Calculated properties

1. interstitial H in amorphous Ga-Zn oxide (Ga:Zn = 5:1), 174-atom sample no. 2, Fermi level at the conduction band minimum, against ½H2: r2SCAN meta-GGA (remark: a learned potential made the glass; the activation energy is too high, to judge by measurements) E_f + Em (lowest formation energy, long-range migration barrier), q = +1 0.65 eV